Calculated properties

Compound  Symmetry  Case  Theory  Remark  Result
MnCo2NiB2  Cm  -  BLYP  -  density of states within about 0.2 eV of the Fermi energy 0.998 states/eV per atom; spin polarization near the Fermi level -23.38 %; largest local magnetic moment (spin contribution) 1.972 Bohr magnetons
VPBr  -  sheet  DFT (PBE)  -  density of states within about 0.2 eV of the Fermi energy 0.855 states/eV per atom; spin polarization near the Fermi level -26.48 %; largest local magnetic moment (spin contribution) 0.227 Bohr magnetons
GeMoS$_{2}$Se$_{2}$  Cm, no. 8  -  DFT (PBE)  -  density of states within about 0.2 eV of the Fermi energy 0.377 states/eV per atom
La$_{2}$Au$_{4}$GaSb  R-3m, no. 166  biaxially strained by +1.2% in the (10-10) plane  PW91  doubtful  density of states within about 0.2 eV of the Fermi energy 0.390 states/eV per atom
ordered Ta$_{0.5}$Nb$_{0.5}$C  P4/mmm, no. 123  -  DFT (PBEsol)  -  density of states within about 0.2 eV of the Fermi energy 0.335 states/eV per atom; Fermi-surface average of v$_{F}$ 8.674 10⁵ m/s; Hill shear modulus 242.7 GPa; aggregate Young's modulus Y (VRH) 586.1 GPa; elastic stiffness constant C$_{11}$ 638.2 GPa; elastic stiffness constant C$_{12}$ 249.8 GPa
V$_{3}$Sb$_{2}$  R-3m, no. 166  biaxially strained by +1% in the (0001) plane  DFT (PBE)  -  density of states within about 0.2 eV of the Fermi energy 0.907 states/eV per atom; energy difference ΔE with respect to the unstrained lattice 2.754 meV/atom; average in-plane stress (tensile positive) 2.462 GPa
Sr$_{2}$MnReSb$_{4}$  I-4m2, no. 119  -  DFT (PBE)  -  density of states within about 0.2 eV of the Fermi energy 0.528 states/eV per atom; spin polarization near the Fermi level -10.35 %; largest local magnetic moment (spin contribution) 3.234 Bohr magnetons
Ti  P6/mmm  -  DFT-LDA  -  density of states within about 0.2 eV of the Fermi energy 0.990 states/eV per atom; Fermi-surface average of v$_{F}$ 2.332 10⁵ m/s